## gas-phase protolysis Pt(CH3)(cod)I + HI → Pt(cod)I2 + CH4, cod: 1,5-cyclooctadiene
ωB97X-D3(BJ) results
entropy change of the reaction at 298 K and 1 bar: -16.9 J/(mol K)
zero-point energy difference (products minus reactants): 8.8 kJ mol⁻¹

## aqueous-phase hydrolysis of the Si-C linkage by H$_3$O⁺ in the Si(OH)$_3$-CH$_3$ cluster representing a low-κ organosilicate dielectric, 4 additional explicit water molecules, 1 M etchant, dissociative pathway
DLPNO-CCSD(T)/CBS//B3LYP-D4 plus ωB97M-V/SMD solvation results
remark: this method missed its lab check; a structure keeps a stray imaginary mode; probably too high, as the hydronium must stay beside the bond
ΔG‡ at 25 °C (maximum rise in G from the reactants or any prior minimum): 175.5 kJ mol⁻¹
log10 of the reaction rate per bond in 1/s from the Eyring equation at 25 °C with 1 M etchant: -18.0

## oxygen vacancy in amorphous In–La–O (In:La = 5:1)
DD-PBE0 results
remark: a learned potential made the glass; leaves out levels buried in the valence band; some of its traps are shallow in r2SCAN, and may ionise in a larger cell
SD over sites of the filled KS defect level, q = 0: 0.42 eV

## corundum (aluminum oxide), Ir interstitial (Ir$_{i}$), ground-state configuration in each charge state
r2SCAN meta-GGA results
remark: the same atoms are lower as another defect; not checked against measurements
lowest principal elastic dipole moment at charge +3 and E$_F$ = E$_v$ (positive sign: defect expands the lattice): 16.8 eV
intermediate principal value of the elastic dipole tensor (positive = expansive) for charge state +3, Fermi level at the VBM: 16.8 eV
largest principal elastic dipole component, q = +3, Fermi level referenced to and set at the VBM (positive sign for lattice dilation): 61.2 eV

## zircon-type hafnium silicate, defect pair of N replacing O and a vacancy on the O sublattice (NO–VO), charge +3, C1 symmetry, atom: the defect's N, with 1 O, 1 Si and 2 Hf as neighbours
r2SCAN meta-GGA results
Einstein frequency along the stiffest axis (all other atoms fixed): 708 cm^-1
single-atom vibrational frequency along the axis of intermediate stiffness with all other atoms frozen: 577 cm^-1
single-atom vibrational frequency in the softest direction with all other atoms frozen: 463 cm^-1

## zirconium silicate (ZrSiO$_4$) (space group #141), defect pair of Al replacing Si and a vacancy on the O sublattice (AlSi–VO), charge 0, spin 1/2, about Cs symmetry, nucleus: O with 1 Al at 1.72 Å and 2 Zr at 2.05 to 2.22 Å, 1.72 Å from the atom with the most spin, mean of 2 alike
HSE06 hybrid DFT results
oxygen-17 hyperfine interaction tensor eigenvalue closest to zero: -10.1 MHz
¹⁷O A-tensor eigenvalue of intermediate magnitude: -10.3 MHz
¹⁷O A-tensor eigenvalue of largest magnitude: -20.8 MHz
core-polarisation term of the isotropic ¹⁷O HFCC: 2.58 MHz

## gaseous MnBr, name: manganese monobromide
G0W0@ωB97X-D3(BJ)//ωB97X-D3(BJ) results
remark: not checked against measurements
negative of the energy of occupied level 7 relative to vacuum, counted from the highest, degenerate levels grouped: 14.3 eV
negative of the energy of occupied level 8 relative to vacuum, counted from the highest, degenerate levels grouped: 22.8 eV

## gallium phosphide (GaP), Cu replacing Ga (CuGa), charge 0, spin 1, about C3v symmetry, nucleus: P with 4 Ga at 2.36 to 2.38 Å, 5.92 Å from the atom with the most spin, mean of 6 alike
r2SCAN on HSE06 geometries results
remark: sensitive to the k-mesh; the isotropic part lacks core polarization
isotropic ³¹P hyperfine coupling constant: 15.5 MHz
axial hyperfine parameter b of phosphorus-31 (with A∥ = a + 2b): 7.50 MHz

## hydroxylated monoclinic ZrO$_2$($\bar{1}$11) surface (4.5 bridging OH/nm²), C atom (in C11H24HfN3; bonded to H, 2 C and Hf; one of 5 alike) of reacted HfCp(NMe2)3 (turned into C11H24HfN3 (with H from the slab, on O)), θ = 0.75 nm⁻²
HSE06 ΔSCF on r2SCAN+rVV10 geometries results
remark: not checked against measurements; other products may be lower
C 1s CLS (zero at C attached to H, 2 C and Hf in gas-phase Hf(C5H5)(NMe2)3): -0.16 eV

## SiH(CH$_3$)$_3$(ads) → Si(CH$_3$)$_3$(ads) + H(ads) on Mo(110) at a F precoverage of 10.7 nm⁻², slab cell with a surface area of 1.12 nm²
harmonic transition-state theory on r2SCAN+rVV10//rev-vdW-DF2 results
remark: the same calculation in rev-vdW-DF2 missed its lab check on clean surfaces' barriers; the layer rearranges into a higher form than its reference, and a lower one may exist; the layer has a lower arrangement that the search missed; may be too fast, as any rise to the separated fragments isn't counted
decadic logarithm of the forward rate coefficient in s⁻¹ at 200 °C: 10.9
decadic logarithm of the forward rate coefficient in s⁻¹ at 300 °C: 11.1
decadic logarithm of the forward rate coefficient in s⁻¹ at 400 °C: 11.2

## reaction Ru(dmbd)(CO)3* + O* → Ru(dmbd)(CO)2* + CO2* on Ru(10-15) precovered with 5.9 O per nm², 1.69 nm² cell, dmbd: 2,3-dimethylbutadiene
harmonic transition-state theory on optB88-vdW//rev-vdW-DF2 results
remark: the same calculation in rev-vdW-DF2 missed its lab check on clean surfaces' barriers; the layer rearranges into a higher form than its reference, and a lower one may exist; the search may have missed a lower arrangement of the layer; may be too fast, as any rise to the separated fragments isn't counted
log₁₀(k$_1$/s⁻¹), forward step, per site with θ = 1 for each adsorbed reactant, T = 200 °C: 0.8
log₁₀(k$_1$/s⁻¹), forward step, per site with θ = 1 for each adsorbed reactant, T = 300 °C: 2.9
log₁₀(k$_1$/s⁻¹), forward step, per site with θ = 1 for each adsorbed reactant, T = 400 °C: 4.4

## the reaction AlH(iPr-amd)* → Al(iPr-amd)* + H* on Al/Cu-terminated η2-CuAl(001) (axes b < c < a), iPr-amd: N,N'-diisopropylacetamidinate
harmonic transition-state theory on rev-vdW-DF2 results
remark: this method missed its lab check on barriers; the barrier may be far too high, as the path may not begin at the reactant's lowest pose
decadic logarithm of the forward rate coefficient in s⁻¹ at 200 °C: 4.6
decadic logarithm of the forward rate coefficient in s⁻¹ at 300 °C: 6.7
decadic logarithm of the forward rate coefficient in s⁻¹ at 400 °C: 8.1
log10(k$_{rev}$/s⁻¹) at 300 °C, per site at unit coverages: 10.9

## H-covered Ge(001)-2×1, reaction GeH4(g) + H* → GeH3* + H2(g) (exchange with a surface group; the molecule's Ge atom gives one of its own H atoms to the leaving group, and takes the surface's) at a surface Sn atom next to Ge, 2.56 nm² cell
HSE06-D3(BJ)//r2SCAN+rVV10 results
remark: not checked against measurements
binding energy before reaction (negative if bound): -0.32 eV
energy change from the separated reactants to the separated products, at the energetically preferred site found: -0.62 eV

## SiH$_2$I$_2$ on PF$_3$-covered, Si-terminated Mo$_3$Si(110) (PF$_3$ coverage 3.7 nm⁻²), slab cell with a surface area of 1.35 nm²
rev-vdW-DF2 results
remark: the layer rearranges into a higher form than its reference, and a lower one may exist
shortest I-Mo distance (adsorbate I, surface Mo): 2.88 Å
shortest Si(adsorbate)–Si(surface) bond length: 2.43 Å
shortest Si-Mo distance (adsorbate Si, surface Mo): 2.76 Å
shortest H-Mo distance (adsorbate H, surface Mo): 1.81 Å
maximum I-Si bond length within the adsorbate: 2.69 Å
maximum Si-H bond length within the adsorbate: 1.66 Å

## the gas-phase ligand exchange Ti(N(CH3)2)4 + SiH2Cl2 → TiH(N(CH3)2)3 + SiHCl2N(CH3)2
transition-state theory with Eckart tunneling on ωB97M-V//ωB97X-D3(BJ) results
remark: not checked against measurements
base-10 logarithm of the high-pressure-limit probability of reaction per collision at 100 °C: -10.2
base-10 logarithm of the high-pressure-limit probability of reaction per collision at 200 °C: -9.6
base-10 logarithm of the high-pressure-limit probability of reaction per collision at 300 °C: -9.2
base-10 logarithm of the high-pressure-limit probability of reaction per collision at 400 °C: -8.8

## wurtzite AlN (space group P63mc), Mg on Al's site next to a vacancy of Al, net spin 3 μB at charge -1 and 2 μB at charge -2
r2SCAN + one-dimensional multiphonon theory with HSE06 coupling results
remark: the spin is unsure; the pair isn't bound at some charges; from an extrapolated curve; other routes probably dominate; such values missed their lab check badly, and real capture can be far faster
hole capture cross section by direct multiphonon emission at room temperature for the defect in charge state -2: 3.8e-20 cm²

## 4H-silicon carbide, defect pair of S replacing C and a vacancy on the Si sublattice (SC–VSi), 4H polytype, charge -1, C1 but nearly Cs symmetry, atom: the defect's S, with 3 Si as neighbours
r2SCAN meta-GGA results
on-site IFC along the stiffest principal axis (rest of the lattice fixed): 19.1 eV/Å²
middle eigenvalue of the on-site force-constant matrix with all other atoms held fixed: 18.4 eV/Å²
smallest eigenvalue of the on-site force-constant matrix with all other atoms held fixed: 11.2 eV/Å²

## bilayer with HfSe$_2$ below and SnSSe above, AbC BaC stacking, SnSSe layered Se-Sn-S from the bottom, site letters run upward, cations lowercase and anions uppercase, layers constrained to equal in-plane lattice constants
HSE06-D3(BJ) on r2SCAN+rVV10 geometries results
remark: not checked against measurements; sensitive to the layer spacing, which this method didn't relax
ΔE vs. AbC AcB stacking: 19.37 meV per unit cell

## indium gallium oxide (amorphous, 3 In per 1 Ga), O atom (bonded to 3 In; 3.87 Å from the defect) at an O vacancy (charge +2; the missing O was bonded to 3 In and 1 Ga; nearest metals In at 2.0 Å, In at 2.0 Å, Ga at 2.2 Å, In at 2.6 Å and Ga at 3.7 Å)
r2SCAN meta-GGA results
remark: such values missed their lab check; a learned potential made the glass
¹⁷O quadrupole coupling C_Q (eQV_zz/h): 4.86 MHz
quadrupole asymmetry parameter η: 0.44

## single Sb-for-Ta substitution 0.6 Å deep in the N-terminated ε-TaN(10$\bar{1}$1) slab, antimony relaxes away from the ideal site
rev-vdW-DF2 results
remark: metastable, as a structure with a displaced host atom lies lower
height h of Sb above the top atoms of the bare surface: 0.69 Å
Sb displacement from the ideal lattice site: 1.56 Å
nearest Sb–N separation: 2.11 Å
nearest Sb–Ta separation: 2.98 Å
Bader charge of the antimony atom: 0.56 e
maximum relaxation distance of any host atom: 0.12 Å

## bare MgO(100), Cl atom (in Cl3Si; bonded to Si; Cl-Si 2.03 Å; one of 2 alike) of the adsorbed product of the step Si2Cl6 → SiCl3* + SiCl3* (SiCl3 = trichlorosilyl), coverage 0.71 per nm²
r2SCAN ΔSCF on r2SCAN+rVV10 geometries results
remark: its lab check passed, but had no case like this; the product may have lower forms
Cl 2p3/2 core ionization energy (relative to the vacuum level of the surface with no adsorbate, calibrated using one experimental peak): 204.96 eV

## zinc-blende SiGe (space group #216), vanadium interstitial, an ordered alloy, charge 0, spin 1/2, about C3v symmetry, nucleus: Si with 4 Ge at 2.40 Å, 8.21 Å from the atom with the most spin, mean of 6 alike
r2SCAN on HSE06 geometries results
remark: the ground state is unsure
atomic spin population (Voronoi partitioning): -0.003 electrons

## transition state of the gas-phase ligand exchange V(N(CH3)2)4 + Si2H6 → VH(N(CH3)2)3 + CH3N(CH3)SiH2SiH3, doublet pathway
ωB97X-D3(BJ) results
abs(ν$_{imag}$): 89 cm^-1
r_V–Si (extra reactant–reactant bond): 2.89 Å
Mayer bond order (MBO) of the additional V–Si bond linking the reactants: 0.19
Σq_Hirshfeld (atoms of reactant 1): 0.20 e
fragment spin population of reactant 1: 0.98

## gallium arsenide (GaAs), As interstitial (As$_{i}$), total magnetization (μB): 0 for q = +1, 1 for q = 0, metastable minimum for q = 0
DD-r2SCAN results
remark: other motions may carry the capture; one vibration describes it poorly; from an extrapolated curve; such barriers missed their lab check, and real ones can be far lower
Marcus activation energy for hole capture by the defect in charge state 0: 0.04 eV

## hydroxylated hexagonal La2O3(0001), with 10.0 OH per nm², surface O atom (bonded to H and 2 La, and to Zr of the adsorbate; 0.1 Å above the adsorbate-free surface's top heavy atom) beside the adsorbed product of the step O-H* + Zr(NMe2)4 → O-Zr(NMe2)3* + HNMe2, coverage 0.83 per nm²
HSE06 ΔSCF on r2SCAN+rVV10 geometries results
remark: its lab check passed, but had no case like this; one of several forms of this termination; the surface is metastable, as it has a lower form; the substrate's O line converged slowly; the product may have lower forms; a little less sure, as it converged slowly
O 1s BE shift from the substrate signal: 2.73 eV

## zinc oxide (ZnO), Ag replacing Zn (AgZn), ground-state configuration in each charge state
HSE06 hybrid DFT results
remark: not checked against measurements
(+/0) level relative to the valence band maximum: 0.30 eV
pressure coefficient of ε(+1/0) − E$_V$: -7 meV/GPa
pressure coefficient of the depth of the (+1/0) charge transition level below the conduction band edge: 23 meV/GPa

## H-containing O vacancy near the interface of Al$_2$O$_3$ on an In-terminated InP(001) surface, 0.1 Å into the amorphous Al2O3 from interface 1, the upper cation-terminated (001) face of InP against Al2O3
HSE06 hybrid DFT results
remark: one site in one model; this method missed its lab check
A$_{iso}$(115In) of the atom with the highest spin population, q = 0: 5922.8 MHz

## gas-phase protolysis Ni(EtCp)2 + N2H4 → Ni(NH2NH)(EtCp) + EtCpH, EtCpH: 1-ethylcyclopentadiene
transition-state theory with Eckart tunneling on PBE0-D3(BJ)//ωB97X-D3(BJ) results
remark: the same calculation in ωB97M-V missed its lab check on rates; needs a change of spin, so may be far slower
log10 of the high-pressure rate constant k$_∞$ (cm³ molecule⁻¹ s⁻¹) on the triplet potential energy surface at T = 100 °C: -30.9
log10 of the high-pressure rate constant k$_∞$ (cm³ molecule⁻¹ s⁻¹) on the triplet potential energy surface at T = 200 °C: -27.5
log10 of the high-pressure rate constant k$_∞$ (cm³ molecule⁻¹ s⁻¹) on the triplet potential energy surface at T = 300 °C: -25.2
log10 of the high-pressure rate constant k$_∞$ (cm³ molecule⁻¹ s⁻¹) on the triplet potential energy surface at T = 400 °C: -23.6

## HZO (HfZrO$_4$) (space group #7), defect pair of Si replacing Hf and W replacing Hf (SiHf–WHf), polar orthorhombic phase, Hf and Zr in alternate (001) planes, charge -1, spin 3/2, about C1 symmetry, nucleus: O with 2 Zr at 2.00 to 2.14 Å and 1 W at 2.06 Å, 2.06 Å from the atom with the most spin
r2SCAN on HSE06 geometries results
atomic spin population (Voronoi partitioning): 0.103 electrons

## Pt on S's site in free-standing monolayer 1T-SnS2
r2SCAN+rVV10 results
remark: one charge is never the lowest in HSE06 (negative U); such values missed their lab check
(2+/+) level relative to the valence band maximum: 0.54 eV
(2+/+) level's depth below the conduction band minimum: 1.41 eV
defect level ε(+2/+1) with respect to the vacuum level: -6.57 eV
(+/0) level relative to the valence band maximum: 0.00 eV
(+/0) level's depth below the conduction band minimum: 1.95 eV
defect level ε(+1/0) with respect to the vacuum level: -7.11 eV

## HfO$_2$/SiO$_2$/Si$_{0.5}$Ge$_{0.5}$(001) (channel strained to Si), Si dangling bond (backed by one Ge, one O and one Si) with added OH (charge 0; 0.2 Å into the amorphous SiO2 from the Si0.5Ge0.5/SiO2 interface at the channel's upper face; nearest its centre are O at 0.5 Å, H at 1.0 Å and Si at 1.3 Å) in a stack
PBEsol on HSE06 geometries results
remark: atoms' shifts narrowly missed their lab check; one small model of the interface; the alloy is an ordered stand-in
initial-state Si 2p BE with the defect minus that without it, for one atom 1.3 Å from the defect center: 0.35 eV
initial-state O 1s BE with the defect minus that without it, for one atom 2.4 Å from the defect center: 0.04 eV
initial-state O 1s BE with the defect minus that without it, for one atom 2.7 Å from the defect center: -0.05 eV
initial-state O 1s BE with the defect minus that without it, for one atom 2.8 Å from the defect center: 0.25 eV
initial-state Ge 2p BE with the defect minus that without it, for one atom 2.9 Å from the defect center: -0.05 eV
initial-state Si 2p BE with the defect minus that without it, for one atom 3.1 Å from the defect center: -0.09 eV

## a shorted capacitor of polar (Pca21) Hf0.5Zr0.5O2 (001) between W(110) electrodes, 8 cation planes thick, ordered alloy, bcc W strained to fit the film, abrupt single-domain model, polarization counted from cubic fluorite, with Ti in place of the metal of the electrode's first plane at its top interface, polarized away from the top interface
spin-polarized r2SCAN+rVV10 on geometries relaxed without spin results
remark: the same calculation in HSE06 missed its lab check
Schottky barrier for electrons Φ$_{Bn}$ (P away from the contact): 1.17 eV
n-type SBH (polarization into the interface): 2.05 eV
hole barrier Φ$_h$ at the interface with negative bound polarization charge: 3.46 eV
Schottky barrier for holes Φ$_{Bp}$ (P toward the contact): 2.58 eV